First-principles data

Compound & Case & Functional & Remark & Free energy of adduct intermediate IM3 with respect to the isolated reactants at 25 °C [kJ mol⁻¹] & ΔG(separated reactants → adduct Int4) at 25 °C [kJ mol⁻¹] & Relative free energy ΔG of the Si–N bond-breaking transition state TS5 at 25 °C (separated reactants taken as zero) [kJ mol⁻¹] & Product-complex free energy at 25 °C, referenced to the free reactants [kJ mol⁻¹] \\
\hline
breaking of the Si-N bond by OH⁻(aq) in SiN_x modeled as the cluster Si(NH$_2$)F$_2$-N(SiH$_3$)$_2$ & 3 further explicit waters, etchant at 1 mol/L, associative path & PBE0-D3(BJ)/SMD//B3LYP-D4 & this method missed its lab check & -46.3 & 9.1 & 12.8 & -63.7 \\